Simulation summary

S on O's site near the interface of amorphous HfO2 on monolayer MoS2 (5.5 Å into the amorphous HfO2 from interface 2, at a site bonded to 3 Hf) was studied in HSE06+D3(BJ) (remark: one site in one model; a metastable level; this method missed its lab check; includes rebonding), where its optical (0 → +1) transition level above the monolayer MoS2 VBM equals 0.07 eV, its E(q = +1, geometry of q = 0) − E(q = +1, relaxed geometry) equals 1.08 eV and its 1D configuration coordinate offset ΔQ, charge states +1/0 equals 6.3 amu^½ Å.